DFT (PBE) predicts that TiW2 [Cmmm] (+1.5% biaxial strain in the (001) plane) has a maximum first-shell Ti–neighbour separation r_max of 3.221 Å and an ε_⊥ (normal to the (001) plane) of -1.725 %.
DFT (PBE) predicts that Ba2SrTi3O9 [Cmmm] (-2.25% uniaxial strain along [001]) has a maximum first-shell Ti–neighbour separation r_max of 2.031 Å and an avg. transverse strain ε_T of 0.606 %.
DFT (PBEsol) predicts that TiIrPd2Si4 [Pm] (-1% biaxial strain in the (001) plane) has a maximum first-shell Ti–neighbour separation r_max of 2.484 Å and an ε_⊥ (normal to the (001) plane) of 1.127 %.
DFT (PBE) predicts that BaPbTi2O6 [Pmm2] (-1.5% biaxial strain in the (100) plane) has a maximum first-shell Ti–neighbour separation r_max of 2.005 Å and an ε_⊥ (normal to the (100) plane) of 1.118 %.